Computed values

Calculations on Ga3Al3Sb4As2 (P3m1) with DFT-PBEsol yield a mean atomic volume of 26.7 A^3/atom.
Calculations on LaCuSb (I41md) with r2SCAN+rVV10+SOC yield a density of electronic states g(E) within roughly 0.2 eV on either side of the Fermi level of 0.642 states/eV per atom.
With DFT-PBEsol, we obtain for barium nickel fluoride (BaNiF6) (R-3m, rhombohedral) (uniaxially strained by +1% along [1-100]) a total energy per atom referenced to zero strain of 0.236 meV per atom and a longitudinal stress in uniaxial tension (+) or compression (−) of 0.543 GPa.
Calculations on lithium copper chloride (Li3CuCl4) (I-42m, tetragonal) with SOGGA11-X yield a calculated energy gap of 6.89 eV.
Calculations on zirconium molybdenum nickel germanide (ZrMoNi2Ge4) (P4mm, tetragonal) with MACE-MPA-0 (machine-learned potential) yield a frequency of the lowest Γ-point optical mode (negative values denote imaginary frequencies) of 99.08 cm^-1.
With MS0, we obtain for Ta4Rh intermetallic (I4/m, tetragonal) a mean atomic volume of 16.7 A^3/atom.
Calculations on cubic Th3P4-type Ti3N4 with mBJ yield a m_e* of 0.50 m0.
With r2SCAN+rVV10, we obtain for NiC2N2Se2 (C2/m, monoclinic) a calculated energy gap of 0.99 eV.
With PBEsol+D3, we obtain for Cs2FCl (R-3m) a mean atomic volume of 32.5 A^3/atom.
Calculations on CsRbKSb (F-43m) with DFT-r2SCAN yield a mean atomic volume of 42.5 A^3/atom.
With vdW-DF-cx, we obtain for SrCaAu2Ag2 (C2/m) a density of electronic states g(E) within roughly 0.4 eV on either side of the Fermi level of 0.346 states/eV per atom.
With DFT-PBEsol, we obtain for AgAuIn2Bi2 intermetallic (F222, orthorhombic) (remark: without LO-TO splitting) a top zone-centre optical mode of 157 cm^-1.
Calculations on Ca2HfNbSb4 (P2/m) with MACE-MPA-0 (machine-learned potential) (remark: without LO-TO splitting) yield a top zone-centre optical mode of 199 cm^-1.
With DFT-r2SCAN, we obtain for α′-InAg3 (Pm-3m, cubic) (strained +3.38% in shear between [001] and [110]) (remark: doubtful) a total energy per atom referenced to zero strain of 0.680 meV per atom.
Calculations on Mg3La3Zn2Al (P-62m) with MS0 yield a mean atomic volume of 25.2 A^3/atom.
With BEEF-vdW, we obtain for Ti6ZnGa (Pm-3) a calculated energy gap of 0.00 eV.
With DFT-r2SCAN, we obtain for tungsten vanadium telluride (WVTe4) (R3m, rhombohedral) a maximum spin magnetic moment on a single atom of 1.260 Bohr magnetons.
Calculations on zirconium niobium arsenide (ZrNbAs) (I4/mmm, tetragonal) (same cell size and shape as ZrNbSb) with DFT-r2SCAN (remark: without LO-TO splitting) yield a top zone-centre optical mode of 218 cm^-1.
With WC, we obtain for MoRu7 intermetallic (Fmm2, orthorhombic) a density of electronic states g(E) within roughly 0.2 eV on either side of the Fermi level of 0.783 states/eV per atom.
With DFT-r2SCAN, we obtain for ordered GaAs0.5Sb0.5 (Cm, monoclinic) (uniaxially strained by -3% along [100]) a longest center-to-vertex distance in the Sb coordination polyhedron of 2.642 Å and an average transverse strain of 0.604 %.
With WC, we obtain for L12 Cu3Al (Pm-3m) a mean atomic volume of 12.0 A^3/atom.
With Stillinger-Weber (force field), we obtain for ordered Cd0.4Zn0.6S0.4Se0.6 (Imm2, orthorhombic) (ε_biax = +0.5% in the (001) plane) a mean atomic volume of 23.5 A^3/atom.
With DFT (LDA), we obtain for L10 PdMn (under uniaxial strain of -2.25% in the [110] direction, other dimensions fixed) a total magnetic moment per atom of 0.00 μ_B/atom.
Calculations on ZrCu2Ni2Ga (Imm2) with DFT-r2SCAN yield a frequency of the lowest Γ-point optical mode (negative values denote imaginary frequencies) of 74.15 cm^-1.